Calculated properties

We ran r2SCAN with a full core hole on an O atom (neighbours Ga at 1.87 Å (which has 4 O), Zn at 1.97 Å (4 O), In at 2.13 Å (5 O)) in amorphous In-Ga-Zn oxide (In:Ga:Zn = 3:1:2) (defect-free, quenched sample 5, 1 eV broadening, energy scale calibrated to ZnO's measured peak) (remark: not checked against measurements; a learned potential made the glass) and found that its peak cross-section of the O K-edge absorption (1st of 3 peaks) is 1.02 Mb, its peak cross-section of the O K-edge absorption (2nd of 3 peaks) is 0.78 Mb and its peak cross-section of the O K-edge absorption (3rd of 3 peaks) is 0.44 Mb.

When the reaction Hf(CH3O)(MeCp)2(CH3)* → Hf(CH3O)(MeCp)(CH3)* + (MeCp)* on Si-terminated HfSi(210) (axes b < c < a) is calculated with optB88-vdW//rev-vdW-DF2 (remark: this method puts whole depositions too far uphill), the reaction energy (each species adsorbed separately) is -1.06 eV.

When gaseous SiH3(NCO) (name: (isocyanato)silane) is calculated with G0W0@ωB97X-D3(BJ)//ωB97X-D3(BJ), the binding energy of occupied level 1 (counted from the highest, with levels of like energy grouped) is 11.4 eV, the binding energy of occupied level 2 (counted from the highest, with levels of like energy grouped) is 13.6 eV, the binding energy of occupied level 3 (counted from the highest, with levels of like energy grouped) is 16.2 eV, the binding energy of occupied level 4 (counted from the highest, with levels of like energy grouped) is 16.2 eV and the binding energy of occupied level 5 (counted from the highest, with levels of like energy grouped) is 17.5 eV.

We ran r2SCAN meta-GGA on the Si–O complex, with Si substituting for Al and O sitting off-center in the Ni vacancy, in AlNi (Pm-3m) (CsCl type structure, 108-site supercell, 2.63 Å apart, on lattice sites 2.48 Å apart, sharing 1 host neighbour, O beside 3 Al and 1 Ni) and found that its change in the relaxation volume on pairing is 2.3 Å³, its largest displacement of a host atom is 0.25 Å, its Bader charge of Si is 0.10 e, its shortest Si-Ni distance is 2.32 Å, its displacement of Si off the lattice site is 0.23 Å and its Bader charge of O is -1.65 e.

We ran ωB97M-V/SMD//B3LYP-D4 on aqueous-phase Si–Ge bond scission by HF + H3O⁺ in the SiGe model cluster Si(GeH3)2(OH)-GeH3 (3 further explicit waters, etchant at 1 mol/L, its parts already together, associative path) (remark: this method missed its lab check) and found that its electronic energy of the reactant complex relative to the separated reactants is -45.3 kJ/mol, its electronic energy of the first transition state relative to the separated reactants (Si-F forms and H transfer) is -17.9 kJ/mol, its electronic energy of the first intermediate relative to the separated reactants (adduct) is -35.6 kJ/mol, its electronic energy of the second transition state relative to the separated reactants (Si-Ge breaks and H transfer) is 28.3 kJ/mol, its electronic energy of the second intermediate relative to the separated reactants (with the bond broken and a new group on the center) is 26.8 kJ/mol and its electronic energy of the third transition state relative to the separated reactants (2 H transfers) is 31.9 kJ/mol.

We ran DFT (PBEsol) on the band of the N-H stretch of NH bonded to two Si (2 modes per cell) on amorphous Si3N4 with 4.3 F and 4.3 NH per nm² (1.2 nm² cell) (remark: such values missed their lab check in r2SCAN+rVV10; one small patch, and a learned potential made the glass) and found that its harmonic wavenumber (intensity-weighted mean) is 3496 cm-1.

When rs-MgO (16-f.u. supercell, 8 Mg replaced with Be) (one quasi-random cell, stress-free, space group P1, pseudocubic axes a ≤ b ≤ c, single domain at 0 K and fixed strain) is calculated with r2SCAN+rVV10 with PBEsol's Born charges and ε∞ (remark: this method missed its lab check; the rock-salt cell is probably only metastable; the rock-salt cell is far from its ideal form; r2SCAN+rVV10 misses the rise in permittivity seen in real (Be,Mg)O films), the mean static permittivity is 8.95, the static permittivity along a is 9.39, the static permittivity along b is 8.37 and the static permittivity along c is 9.09.

We ran HSE06 on r2SCAN geometries on an H atom (neighbours Zn at 1.61 Å (which has 3 O), Zn at 1.66 Å (2 O); nearest O at 2.77 and 2.81 Å) at an O vacancy holding one H (charge 0; as H on metal; the missing O was bonded to 1 In and 2 Zn; nearest metals Zn at 1.8 Å, Zn at 1.9 Å, In at 2.7 Å, Zn at 3.2 Å and Zn at 3.7 Å) in amorphous ternary oxide containing indium and zinc in a mole ratio of 1 to 1 (remark: a learned potential made the glass; this form is never the stable one in HSE06) and found that its net s spin on the atom (in its PAW sphere) is 0.007 electrons.

When the Cl_O defect in a-In-Ga-O (In/Ga = 1/2) (at an O site originally bonded to Ga at 1.83 Å, In at 2.06 Å, In at 2.15 Å) is calculated with HISS (remark: a learned potential made the glass; not checked against measurements; one site in one model), the Fermi level, counted upwards from the conduction band minimum, at which the ion takes two electrons and parts into a neutral O vacancy and a distant ion (charge +1) is -0.02 eV.

When an O atom (bonded to 2 In, 1 Ga and 1 Zn; 3.07 Å from the defect) at interstitial H (charge -1; as a hydroxyl; nearest metals In at 2.7 Å, Zn at 2.7 Å, Zn at 2.7 Å, Ga at 2.9 Å and Zn at 3.0 Å) in amorphous In-Ga-Zn-O (In:Ga:Zn = 2:1:2) is calculated with r2SCAN meta-GGA (remark: not checked against measurements; a learned potential made the glass; metals trap two of the electrons, and in HSE06 such forms are almost never as stable as charge +1; includes a lasting rearrangement of the glass; without the cell's charged background, about 0.2 eV higher per unit of positive charge; with the core hole its sign may differ), the initial-state O 1s binding-energy shift (relative to its element's mean in the defect-free film) is -0.04 eV and the initial-state O 1s binding-energy shift (relative to the same atom without the defect) is 0.15 eV.

When Co on Rh's site in RhSi (Pnma) (rich limits set by the pure elements or spontaneous vacancies, ignoring other compounds) is calculated with PBEsol on r2SCAN geometries (remark: not checked against measurements), the solution energy (Rh-rich, Co from bulk Co) is 0.76 eV and the solution energy (Si-rich, Co from bulk Co) is -1.01 eV.

When diffusion of interstitial Os in CoSi2 (Fm-3m) is calculated with PBEsol on r2SCAN geometries (remark: not checked against measurements), the migration barrier (in all three dimensions) is 2.75 eV and the solution energy at the highest saddle (against bulk Os) is 3.05 eV.

When Os diffusing by the vacancy mechanism in AlRu (Pm-3m) (on Al's site, paired with a vacancy of Al) is calculated with r2SCAN meta-GGA (remark: not checked against measurements; the vacancy wasn't relaxed in its final electronic state; in the lowest pair an atom of Ru has filled the Al vacancy and left its own site empty), the solute-vacancy binding energy (positive if they attract) is 0.64 eV.

We ran r2SCAN meta-GGA on an In atom (bonded to 4 O; 2.45 Å from the defect) at interstitial H (charge +1; as a hydroxyl; nearest metals In at 2.4 Å, Ga at 2.4 Å, Ga at 2.5 Å, In at 2.6 Å and In at 3.8 Å) in amorphous ternary oxide containing indium and gallium in a mole ratio of 1 to 1 (remark: such values missed their lab check, which had only other elements; a learned potential made the glass) and found that its quadrupole coupling C_Q of ¹¹⁵In is -226 MHz and its field-gradient asymmetry η is 0.50.

We ran r2SCAN ΔSCF on r2SCAN+rVV10 geometries on a surface F atom (bonded to Hf; 0.5 Å below the adsorbate-free surface's top heavy atom) beside intact adsorbed SiHMe3 on monoclinic HfO2(-111) fluorinated to 18.3 F atoms/nm² (coverage 0.76 per nm²) (remark: its lab check passed, but had no case like this; the surface is metastable, as it has a lower form; a bond of the surface opens) and found that its core-level F 1s binding energy (from the vacuum level of the adsorbate-free surface, calibrated to one measured line) is 691.20 eV.

When the (C_O + Nb_Zr) complex in monoclinic ZrO2 (charge +3, on the O site with 3 Zr at 2.05 to 2.16 Å, atom: Nb with 6 O at 1.96 to 2.29 Å and 1 C at 2.03 Å, part of the defect) is calculated with HSE06 ΔSCF on r2SCAN geometries (remark: such values missed their lab check, which had only other elements), the core-level Nb 3d binding-energy shift (relative to Nb on Zr's site at charge +1) is -0.70 eV.

When the reaction O-SnBr3* + H2O → O-SnBr2(OH)* + HBr (co-reactant's ligand exchange; following O-H* + SnBr4 → O-SnBr3* + HBr; the grafted Sn is bonded to one O and one OH of the surface) on bixbyite In2O3(111) ALD starting surface with 3.4 bridging hydroxyls (OH) per nm² (1.78 nm² cell) is calculated with r2SCAN+rVV10, the length of the new Sn-O bond in the product is 2.00 Å.

We ran PBE0-D3(BJ)/SMD//B3LYP-D4 on the aqueous cleavage of the Si-N bond of Si(NHSiH3)(NH2)2-NHSiH3 (a cluster model of silicon nitride) by H2F3⁻ (3 further explicit waters, etchant at 1 mol/L, associative path) (remark: this method missed its lab check; in ωB97M-V/SMD it lies below a neighboring minimum, so is no barrier from that side) and found that its Gibbs energy of the fourth transition state relative to the separated reactants (H transfer, 25 °C) is -33.2 kJ/mol.

When the (100) surface of Si2N2O (Cmc21) (sinoite structure, axes c < b < a, 17.8 Å slab, relaxed in the 1×1 cell, a cut that shares one atomic plane's atoms between the two sides, with O outermost on both sides, for the N atom 1.67 Å below the outermost atom) is calculated with r2SCAN meta-GGA (remark: may depend on the slab's thickness; the clean faces are a reconstruction, which may need heat to form; the slab may have begun to change phase, so it may depend on the thickness), the outward displacement from the bulk site is 0.26 Å, the lateral displacement from the bulk site is 0.55 Å, the Bader charge is -2.32 e and the shortest N-Si distance is 1.726 Å.

When an extra F atom in amorphous W36Si14N50 (in one cell, at the highest saddle of the easiest endless path, with nearby atoms Si 1.76, W 2.05, N 2.25 Å away, without zero-point energy) is calculated with RPBE on rescaled r2SCAN geometries (remark: not checked against measurements; for H in metallic glasses such barriers are mostly above the measured ones; a learned potential made the glass), the activation energy of permeation (per atom, from F2 gas) is 0.08 eV.

When an O atom (bonded to 2 In, 1 Ga and 1 Zn; 3.84 Å from the defect) at an O vacancy (charge 0; the missing O was bonded to 1 In, 1 Ga and 2 Zn; nearest metals In at 1.7 Å, Zn at 1.9 Å, Zn at 2.2 Å, Ga at 2.6 Å and In at 3.6 Å) in amorphous In-Ga-Zn oxide (In:Ga:Zn = 3:2:1) is calculated with LAK on r2SCAN geometries (remark: such values missed their lab check; a learned potential made the glass; includes a lasting rearrangement of the glass), the quadrupole coupling C_Q of ¹⁷O is -2.60 MHz.

When CH3 on Al-terminated Ni2Al3(10-11) is calculated with RPBE//rev-vdW-DF2 (remark: the same calculation in rev-vdW-DF2 missed its lab check on binding energies), the harmonic free energy of adsorption at 10 Pa (200 °C) is -1.09 eV, the harmonic free energy of adsorption at 10 Pa (300 °C) is -0.87 eV and the harmonic free energy of adsorption at 10 Pa (400 °C) is -0.64 eV.

When subsurface interstitial P under the Rh(100) surface (1.7 P atoms/nm², most stable site 2.15 to 4.3 Å deep) is calculated with rev-vdW-DF2 (remark: a host atom moved far off its site), the vibrational frequency of P in the fixed host (lowest of three modes) is 320 cm⁻¹, the vibrational frequency of P in the fixed host (middle of three modes) is 321 cm⁻¹ and the vibrational frequency of P in the fixed host (highest of three modes) is 447 cm⁻¹.

When the C interstitial near the Al2O3/4H-SiC(0001) interface (1.7 Å into the 4H-SiC from interface 2, the C face, (000-1), of 4H-SiC against Al2O3, bonded to 2 C at charge +2, bonded to 2 C + 1 Si at charge -2) is calculated with TASK (remark: one site in one model; shallow levels aren't counted; includes a wider rearrangement of the stack; the defect moves or rebonds away from this site), the stable charge with the Fermi level at the VBM of 4H-SiC is 2 e and the stable charge with the Fermi level at the CBM of 4H-SiC is -2 e.

We ran r2SCAN meta-GGA on an O atom (bonded to 2 In and 2 Zn; 3.86 Å from the defect) at an O vacancy (charge 0; the missing O was bonded to 2 In and 2 Zn; nearest metals Zn at 1.7 Å, In at 2.1 Å, In at 2.1 Å, Zn at 2.7 Å and Zn at 3.3 Å) in amorphous In-Zn oxide (In:Zn = 1:2) (remark: not checked against measurements; a learned potential made the glass; it may ionize in a larger cell; with the core hole its sign may differ) and found that its initial-state O 1s binding-energy shift (relative to its element's mean in the defect-free film) is 0.58 eV and its initial-state O 1s binding-energy shift (relative to the same atom without the defect) is -0.01 eV.

When the reaction NH3* + O* → NH2* + OH* on Si-terminated ZrSi2(021) (axes c < a < b) is calculated with optB88-vdW//rev-vdW-DF2 (remark: not checked against measurements), the reaction energy (each species adsorbed separately) is -0.38 eV.

We ran DFT-LDA on HfO2:Ag (6.25 cat%) in the monoclinic P21/c phase with compensating V_O on 4.69% of sites (stress-free, one quasi-random Hf30Ag2O61 cell) (remark: not checked against measurements) and found that its mean optical permittivity is 5.01.

We ran DFT (PBEsol) on the band of the bend of OH bonded to Ga (the higher in wavenumber of 2 such; one mode per cell) at the reacting site after the step O-GaMe2* + H2O → O-GaMe(OH)* + CH4 (earlier: GaMe3 binds at O-H and loses Me as CH4) on amorphous InGaZnO4 slab bearing 6.9 OH per square nanometer of surface (1.2 nm² cell) (remark: not checked against measurements; one small patch, and a learned potential made the glass; the product may have lower forms; rough, from few k-points) and found that its infrared intensity (per cell, summed over both in-plane directions) is 200 km/mol.

When one N2 molecule in amorphous Hf2Si2O5N2 (at one cell's bottleneck, in a ring of 3 Hf, 1 Si, 3 N and 1 O atoms, centred 2.15 Å from the nearest atom of the undisturbed glass, closest contact N to N 2.34 Å) is calculated with transition-state theory on r2SCAN+rVV10 (remark: not checked against measurements; a learned potential made the glass; for the intact gas, which may also react with the glass; the gas is partly an ion, which semilocal DFT favours; uncertain by an order of magnitude or more; a real film may be far more permeable), the log10 of the permeability in mol/(m s Pa) (that cell's, dilute gas, 25 °C) is -60.8, the log10 of the permeability in mol/(m s Pa) (that cell's, dilute gas, 200 °C) is -44.2, the log10 of the permeability in mol/(m s Pa) (that cell's, dilute gas, 400 °C) is -35.7 and the log10 of the permeability in mol/(m s Pa) (that cell's, dilute gas, 900 °C) is -27.0.

We ran rev-vdW-DF2 on O2 adsorbed on Ru(0001) precovered with 5.9 Cl per nm² (1.02 nm² cell) and found that its shortest bond from adsorbate O to surface Ru is 1.97 Å and its O-O bond length within the adsorbate is 1.46 Å.

When the reactant-complex minimum on the gas-phase potential energy surface for the oxidative addition IrH(PF3)3 + N2H4 → IrH(NH2)2(PF3)3 (singlet) is calculated with r2SCAN-D4//ωB97X-D3(BJ) (remark: not checked against measurements; strong spin-orbit coupling is left out), the enthalpy at 298 K relative to the separated reactants is -88.9 kJ/mol.

When the reaction Mo(CH3NCH2)(N(CH3)2)* → Mo(N(CH3)2)* + CH3NCH2* on Mo/Si-terminated tetragonal MoSi2(110) is calculated with rev-vdW-DF2 (remark: the saddle has no imaginary mode on a rigid slab; a much lower path may exist), the Mo-N distance in the transition state (breaking bond) is 3.06 Å, the net Bader charge on the adsorbate in the transition state is -1.15 e and the zero-point correction to the forward barrier is -0.03 eV.